When the reaction SiH3CH3(g) → SiH3* + CH3* (dissociative adsorption; the two halves go to the two atoms of one dimer) at whichever two nearby dimer atoms give the lowest path (bare Si and bare Si) on clean Si(001)-2x1 (A = 2.36 nm² per surface cell) is calculated with transition-state theory on rev-vdW-DF2//r2SCAN+rVV10 (remark: r2SCAN+rVV10 missed its lab check on barriers), the log10[k(800 °C)/s⁻¹], starting from the adsorbed state is 6.0 and the log10[k(1000 °C)/s⁻¹], starting from the adsorbed state is 6.9.
When the reaction HfCl4 → HfCl3* + Cl* (dissociative adsorption) on bare α-quartz SiO2(0001), closed by siloxane bridges (A = 1.44 nm² per surface cell) is calculated with transition-state theory on r2SCAN+rVV10 (remark: this method missed its lab check on barriers; a lower path may exist; may be largely strain; the saddle may be that of another motion), the log10[k(300 °C)/s⁻¹], starting from the adsorbed state is -23.5 and the log10[k(400 °C)/s⁻¹], starting from the adsorbed state is -18.2.
When the reaction I* + H* → HI(g) (recombinative desorption) at the two atoms of one dimer (Ge-I and Ge-H) on otherwise hydrogen-terminated Si(001) 2x1 surface (A = 2.36 nm² per surface cell) is calculated with transition-state theory on r2SCAN+rVV10 (remark: this method missed its lab check on barriers; a lower path may exist; a spin crossing wasn't calculated), the log10(k/s⁻¹) at 400 °C is -4.1, the log10(k/s⁻¹) at 600 °C is 0.1, the log10(k/s⁻¹) at 800 °C is 2.8 and the log10(k/s⁻¹) at 1000 °C is 4.6.